Simulation summary

Q: What does CCSD(T)//ωB97X-D3(BJ) give for the gas-phase dissociative ionization e⁻ + GaMe2(SiMe3) → GaMe2 + SiMe3⁺ + 2 e⁻ (remark: not checked against measurements)?
A: The thermochemical threshold energy at 0 K is 9.26 eV.

Q: What does DLPNO-CCSD(T)/CBS//B3LYP-D4 plus ωB97M-V/SMD solvation give for Si–C scission (cluster: Si(OH)<sub>2</sub>F-CH<sub>3</sub>, model for: low-k SiCOH, etchant: aq. HF with H<sub>3</sub>O⁺) (associative mechanism, 3 additional explicit waters, preformed etchant complex at 1 mol/L) (remark: this method missed its lab check)?
A: The Gibbs energy of the reactant complex relative to the separated reactants (25 °C) is 26.8 kJ/mol, the Gibbs energy of the first transition state relative to the separated reactants (Si-F forms and H transfer, 25 °C) is 62.6 kJ/mol, the Gibbs energy of the intermediate relative to the separated reactants (adduct, 25 °C) is 46.0 kJ/mol, the Gibbs energy of the second transition state relative to the separated reactants (Si-C breaks and H transfer, 25 °C) is 155.9 kJ/mol and the Gibbs energy of the product complex relative to the separated reactants (25 °C) is -85.9 kJ/mol.

Q: What does PBE0-D3(BJ)/SMD//B3LYP-D4 give for the aqueous reaction HOCl + H16OSi10 (SMILES O[SiH]1[SiH]2[SiH2][SiH]3[SiH2][SiH]([SiH2]2)[SiH2][SiH]1[SiH2]3) → HCl + H16O2Si10 (SMILES O[Si]1(O)[SiH]2[SiH2][SiH]3[SiH2][SiH]([SiH2]2)[SiH2][SiH]1[SiH2]3) (undissociated molecules at 1 mol/L in pure water, no explicit solvent) (remark: checked against only a few measurements)?
A: The Gibbs energy of reaction at 25 °C is -341.4 kJ/mol.

Q: What does HSE06-D3(BJ)//r2SCAN+rVV10 give for a neutral P atom on N's site in H-covered AlN(0001) (0.75 ML H (per top-layer atom), cell area 1.00 nm²) (remark: its k-points omit Γ, so the gap may be too wide)?
A: The computed gap of the thin slab with its surface states (with P in the fourth atomic layer) is 4.46 eV, the highest occupied level of the slab (with P in the fourth atomic layer, relative to vacuum) is -8.53 eV and the lowest unoccupied level of the slab (with P in the fourth atomic layer, relative to vacuum) is -4.06 eV.

Task: estimate the DFT-PBEsol result for the band of the bend of OH bonded to two Hf (the highest in wavenumber of 4 such; one mode per cell) at the reacting site after the step O-HfCl3* + H2O → O-HfCl2(OH)* + HCl (earlier: HfCl4 binds at O-H and loses Cl as HCl) on hydroxylated monoclinic HfO2(-111), with 2.3 terminal OH and 2.3 bridging OH per nm² (1.3 nm² cell) (remark: such values missed their lab check in r2SCAN+rVV10; the product may have lower forms).
Answer: harmonic wavenumber 793 cm-1

Task: estimate the r2SCAN+rVV10//rev-vdW-DF2 result for the reaction CH3* → CH2* + H* on Si-terminated CoSi2(111) precovered with 5.4 CH3 per nm² (surface cell area 1.12 nm²) (remark: the same calculation in rev-vdW-DF2 missed its lab check on clean surfaces' barriers; the surface itself rearranges; the layer rearranges into a lower form than its reference; counts from the reactant's rearranged layer).
Answer: activation barrier from the adsorbed reactant 1.16 eV

Q: What does HISS give for extra O atom at an interstitial site near the amorphous La<sub>2</sub>O<sub>3</sub>/amorphous SiO<sub>2</sub> interface (4.4 Å into the amorphous La2O3 from interface 1, bonded to 2 La + 1 Si at charge +2, bonded to 2 La + 1 Si at charge -2, Fermi level at the VBM of amorphous La2O3, against O2 molecules) (remark: one site in one model; the defect moves or rebonds away from this site; not checked against measurements)?
A: The formation energy (charge 0) is -0.33 eV.

Task: estimate the r2SCAN+rVV10 result for N-substituted o-HfO<sub>2</sub> (Pca2₁, polar) with N on 3.12% of anion sites and compensating vacancies on 1.56% of O sites ((111) thin film biaxially strained by +2%, Hf<sub>32</sub>O<sub>61</sub>N<sub>2</sub> simulation cell).
Answer: mean polar displacement of the anions from their fluorite sites 0.254 Å

Q: What does r2SCAN+rVV10 give for the reaction Si-O + NH3 → Si-NH2 + H-O of one molecule with one Si-O bond in glassy SiO_x at x = 1.5 (Si<sub>44</sub>O<sub>66</sub> structural model) (single bond of length 1.63 Å chosen for a low saddle-point energy, nearest neighbours 3 O and 1 Si for the attacked Si and 2 Si for the leaving O, angle at the latter 157°) (remark: the glass is a bond-switching model; the highest of 2 saddles; a higher saddle may lie on the way)?
A: The zero-point correction to the transition-state energy (relative to the free gas and the empty glass) is 0.10 eV.

Task: estimate the rev-vdW-DF2 result for the reaction Rh(CO)2* → Rh(CO)* + CO* on Al/Rh-terminated RhAl(110) precovered with 11.9 Al per nm² (1.01 nm² cell) (remark: the barrier may be too high, as the path starts above the reactants' lowest state).
Answer: Rh-C distance in the transition state (breaking bond) 2.49 Å, magnitude of the transition state's imaginary frequency (rigid slab) 93 cm-1, net Bader charge on the adsorbate in the transition state -2.90 e and zero-point correction to the forward barrier -0.06 eV

Q: What does DFT-r2SCAN give for a freestanding 1.22 nm (100) film of PtAl in P2<sub>1</sub>3 (thickness 10 atomic layers, each face terminated by Al and Pt and cut 0.92 Å above the subsurface Al/Pt layer, ordered N adatoms on the top face only, areal density 4.2 nm⁻²) (remark: the adsorbed layer is unstable against desorbing as molecules)?
A: The relaxed interlayer spacing (layers 1 and 2 from the top) is 0.809 Å, the relaxed interlayer spacing (layers 2 and 3 from the top) is 1.598 Å and the relaxed interlayer spacing (layers 3 and 4 from the top) is 0.868 Å.

Task: estimate the PBEsol ΔSCF on r2SCAN geometries result for the complex formed by substitutional As on the N site and substitutional Zn on the Ga site (As<sub>N</sub>–Zn<sub>Ga</sub>) in GaN (charge -1, atom: As with 3 Ga at 2.24 to 2.25 Å and 1 Zn at 2.26 Å, part of the defect) (remark: such values missed their lab check).
Answer: core-level As 3d binding-energy shift (relative to As on Ga's site at charge +2) -5.43 eV

Task: estimate the r2SCAN+rVV10 result for Sb substituting for Si at the coincidence interface of tetragonal MoSi<sub>2</sub>(110) with bilayer graphene (minimum-energy site, area per solute 0.71 nm², surface cells matched 4:13, θ = 13.9°, ε<sub>graphene</sub> = 2.1% and 1.8%) (remark: an idealized interface, with no sites tried inside the graphene).
Answer: shortest Sb-Si distance from the solute 2.71 Å, shortest Sb-Mo distance from the solute 2.74 Å, shortest Sb-C distance from the solute 2.94 Å, Bader charge of the Sb solute -0.05 e, Hirshfeld magnetic moment of the Sb solute 0.00 μB and Voronoi volume of the Sb solute 18.9 Å³

Task: estimate the HSE06 ΔSCF result for an O atom (bonded to 3 Si at 1.70 to 1.83 Å; 4.1 Å from the defect's centre; 2.0 Å into the amorphous SiO2 from the interface) at an O vacancy (charge +2; 3.1 Å into the amorphous SiO2 from the interface) in a stack of a-Al<sub>2</sub>O<sub>3</sub>/a-SiO<sub>2</sub> stack (remark: atoms' shifts narrowly missed their lab check; one small model of the interface; atoms move off their sites).
Answer: core-level O 1s binding-energy shift (relative to the same atom without the defect) 2.54 eV

Task: estimate the harmonic transition-state theory on rev-vdW-DF2 result for the Hf(HBr)NBr<sub>2</sub>* fragmentation step giving HfNBr<sub>2</sub>* + HBr* on a HfN(100) slab with an Hf/N mixed termination (remark: this method missed its lab check on barriers; freeing the products takes more than this barrier; a reactant or product has no intact minimum).
Answer: log10 of the forward rate constant in s⁻¹ (200 °C) 11.7, log10 of the forward rate constant in s⁻¹ (300 °C) 11.8 and log10 of the forward rate constant in s⁻¹ (400 °C) 11.9

Q: What does RPBE//rev-vdW-DF2 give for the reaction Sc(Me-amd)Cp2* → Sc(cyclo[CCHCHCHCH])(Me-amd)(Cp)* + H* on Sc/Si-terminated ScSi(010) (axes c < a < b) (Me-amd: N,N'-dimethylacetamidinate) (remark: this method puts whole depositions too far uphill; an adsorbate's ring lies on the surface, and has nearly left its metal)?
A: The reaction energy (each species adsorbed separately) is -0.32 eV.

Task: estimate the DFT-PBEsol result for Co in P6<sub>3</sub>/mmc (uniaxial tension along [0001] superimposed on a constant hydrostatic pressure of 4 GPa, other stress components relaxed, stress and strain relative to the hydrostatic state).
Answer: transverse strain (along [2-1-10], at 1% tensile strain) -0.2 %, transverse strain (along [2-1-10], at 2.5% tensile strain) -0.5 %, transverse strain (along [2-1-10], at 5% tensile strain) -1.0 %, transverse strain (along [2-1-10], at 7.5% tensile strain) -1.4 % and transverse strain (along [2-1-10], at 10% tensile strain) -1.7 %

Task: estimate the ωB97M-V/SMD//B3LYP-D4 result for Si-Si oxidation by ClO⁻(aq) at SiHF-Si (edge of H-passivated Si10 cage, Si(100) cluster model) (3 extra explicit H2O, [etchant] = 1 M, one-step oxidation, not the lowest path found) (remark: this method missed its lab check; only the oxidant's O transfer was searched, and its Cl transfer may be much faster).
Answer: Gibbs energy barrier at 25 °C (largest rise from the reactants or any minimum reached first) 36.8 kJ/mol

Task: estimate the PBEsol on r2SCAN geometries result for Be migration by the vacancy mechanism in Zr in P63/mmc (on Zr's site, paired with a vacancy of Zr) (remark: not checked against measurements).
Answer: migration barrier (within the (001) plane) 1.00 eV, upper bound on the migration barrier (in all three dimensions) 1.04 eV, top of the highest hop in which the guest moves (above the lowest guest-vacancy pair) 1.00 eV and solute-vacancy binding energy (positive if they attract) 0.01 eV

Q: What does LAK on r2SCAN geometries give for a Zn atom (with a share of the trapped electrons; neighbours O at 1.94, 1.95 and 2.07 Å; nearest metal Zn at 2.42 Å; 4.34 Å from the defect) at interstitial H (charge -1; as a hydroxyl; nearest metals Zn at 2.4 Å, Zn at 2.4 Å, In at 2.6 Å, Zn at 2.7 Å and In at 2.9 Å) in amorphous In-Zn oxide (In:Zn = 1:5) (remark: such values missed their lab check; a learned potential made the glass; it may ionize in a larger cell; metals trap two of the electrons, and in HSE06 such forms are almost never as stable as charge +1)?
A: The quadrupole coupling C_Q of ⁶⁷Zn is -22.0 MHz and the field-gradient asymmetry η is 0.41.

Task: estimate the DFT-r2SCAN result for Ca/Ti co-doped rocksalt Al<sub>0.75</sub>Sc<sub>0.25</sub>N with 8.33% Ca and 8.33% Ti on the cation sites (fully relaxed Al<sub>28</sub>Sc<sub>12</sub>Ti<sub>4</sub>Ca<sub>4</sub>N<sub>48</sub> supercell, one special quasi-random structure) (remark: the same calculation in HSE06 missed its lab check).
Answer: computed band gap (counting any defect levels) 0.50 eV

Task: estimate the DFT-HSE06 result for As on Al's site near the interface of Al2O3 on cation-terminated In0.5Ga0.5As(001) (3.2 Å into the amorphous Al2O3 from interface 1, the upper cation-terminated (001) face of In0.5Ga0.5As against Al2O3, at a site bonded to 4 O) (remark: one site in one model; one charge is only metastable; not converged with the cell's size; this method missed its lab check).
Answer: transition level above valence band of In0.5Ga0.5As (+2/0) -0.08 eV, transition level below conduction band of In0.5Ga0.5As (+2/0) 0.60 eV, transition level above valence band of amorphous Al2O3 (+2/0) 2.14 eV, transition level below conduction band of amorphous Al2O3 (+2/0) 3.30 eV, transition level above valence band of In0.5Ga0.5As (+1/0) -1.17 eV and transition level below conduction band of In0.5Ga0.5As (+1/0) 1.69 eV

Task: estimate the r2SCAN with half a core hole result for an O atom (neighbours Ga at 1.89 Å (which has 4 O), Ga at 1.90 Å (4 O), Ga at 1.99 Å (4 O), Zn at 2.48 Å (4 O); 2.62 Å from the defect) at an O vacancy (charge +2; the missing O was bonded to 1 Ga and 3 Zn; nearest metals Ga at 2.2 Å, Zn at 2.7 Å, Zn at 2.8 Å, Zn at 2.8 Å and Zn at 3.1 Å) in amorphous Ga-Zn oxide (Ga:Zn = 1:1) (remark: such values missed their lab check; a learned potential made the glass; includes a lasting rearrangement of the glass).
Answer: shift of the onset of the O K-edge absorption (relative to the same atom without the defect) 0.25 eV and shift of the centroid of the O K-edge absorption (relative to the same atom without the defect) -0.20 eV

Q: What does HISS give for substitutional N on the O site (N<sub>O</sub>) in hexagonal La<sub>2</sub>O<sub>3</sub> (M<sub>tot</sub> = 0 μ_B at q = +1, M<sub>tot</sub> = 1 μ_B at q = 0, metastable state at q = 0) (remark: one charge is never the lowest (negative U); such barriers missed their lab check, and real ones can be far lower)?
A: The classical capture barrier from the configuration-coordinate curves (electron capture at charge +1) is 0.01 eV and the Marcus capture barrier (electron capture at charge +1) is 0.01 eV.

Q: What does RPBE//rev-vdW-DF2 give for SiH<sub>3</sub>CH<sub>3</sub>* → SiH<sub>2</sub>CH<sub>3</sub>* + H* on Si-terminated C54-TiSi<sub>2</sub>(111) with preadsorbed N(CH<sub>3</sub>)<sub>2</sub> at 3.7 nm⁻² (surface cell area 1.36 nm²) (remark: the barrier may be too high, as the path starts above the reactants' lowest state; the layer rearranges into a higher form than its reference, and a lower one may exist; the reactant is unbound in this method, so this means little)?
A: The activation barrier from the adsorbed reactant is 1.22 eV.

Q: What does DD-PBE0 on HSE06 geometries give for Ag on Si's site in beta-Si3N4 in P63/m (charge +1, spin 2, about Cs symmetry, nucleus: Si with 4 N at 1.71 to 1.76 Å, 1.76 Å from the atom with the most spin, the lower in axial coupling's size of 2 such) (remark: the ground state is unsure; the isotropic part lacks core polarization)?
A: The isotropic ²⁹Si hyperfine coupling a is 7.39 MHz and the axial ²⁹Si hyperfine coupling b (A∥ = a + 2b) is -0.20 MHz.

Q: What does optB86b-vdW on r2SCAN geometries give for La diffusion via vacancies in TaB<sub>2</sub> in P6/mmm (on the Ta sublattice, in a pair with one Ta vacancy) (remark: the same calculation in r2SCAN missed its lab check)?
A: The activation energy of diffusion at a fixed vacancy concentration is 5.82 eV.

Task: estimate the ωB97X-D3(BJ) result for the reactant complex of the gas-phase protolysis MoOCl3 + CH3CH(CH3)OH → MoO(CH3CH(CH3)O)Cl2 + HCl (doublet).
Answer: entropy at 298 K and 1 bar relative to the separated reactants -188.7 J/(mol K), total Hirshfeld charge on the first reactant's atoms -0.25 e and net spin population on the first reactant's atoms 0.98

Q: What does DFT-r2SCAN give for an O atom (bonded to 2 In and 1 Ga; 3.33 Å from the defect) at an O vacancy holding two H (charge 0; as two H on metals; the missing O was bonded to 3 In; nearest metals In at 2.1 Å, In at 2.2 Å, In at 2.2 Å, In at 3.0 Å and In at 3.4 Å) in amorphous multicomponent oxide with In, Ga and Zn cations in a mole ratio of 4:1:1 (remark: such values missed their lab check; a learned potential made the glass)?
A: The quadrupole coupling C_Q of ¹⁷O is 5.95 MHz and the field-gradient asymmetry η is 0.36.

Task: estimate the DFT-HSE06 result for N on O's site next to Sc on Zr's site in monoclinic ZrO2 in P21/c (charge -1, spin 1/2, on the O site with 4 Zr at a mean 2.21 Å, about C1 symmetry, nucleus: O with 3 Zr at 2.13 to 2.25 Å and 1 Sc at 2.20 Å, 2.75 Å from the atom with the most spin) (remark: this charge is never the stable one).
Answer: isotropic ¹⁷O hyperfine coupling a -9.69 MHz, axial ¹⁷O hyperfine coupling b (A∥ = a + 2b) -5.00 MHz, quadrupole coupling eQVzz/h of ¹⁷O -0.79 MHz, field-gradient asymmetry η 0.89, net spin on the atom (in its Voronoi cell) 0.028 electrons and net s spin on the atom (in its PAW sphere) 0.001 electrons

Q: What does rev-vdW-DF2 give for an ordered monolayer of the sulfonic acid C12H26O3S (R-SO3H → RSO3* + H*, R = dodecyl, H* on a surface anion) on bare RuO2(110) (2.55 molecules per nm², 1 per cell) (remark: r2SCAN+rVV10's magnetism here may be an artefact; without spin, though the layer may be magnetic)?
A: The number of gauche bonds in the tails is 0 per cell, the mean number of bonds to the surface is 2 per molecule and the mean bond length from the molecule's O to the surface's Ru is 2.14 Å.

Task: estimate the DFT-r2SCAN result for a Zn atom (bonded to 5 O; 2.88 Å from the defect) at an O vacancy (charge 0; the missing O was bonded to 3 In; nearest metals In at 1.5 Å, In at 1.9 Å, In at 2.7 Å, In at 2.8 Å and Zn at 2.9 Å) in non-crystalline In-Zn oxide of metal composition In:Zn = 5:1 (remark: not checked against measurements; a learned potential made the glass; with the core hole its sign may differ).
Answer: initial-state Zn 1s binding-energy shift (relative to its element's mean in the defect-free film) 0.11 eV and initial-state Zn 1s binding-energy shift (relative to the same atom without the defect) 0.15 eV